r²SCAN predicts that Si2SnGe (space group Cm) (remark: doubtful: it includes the strain energy of another functional's geometry) has an excess enthalpy over a mechanical mixture of P63mc SiSn and P63mc SiGe of 17.86 meV per atom.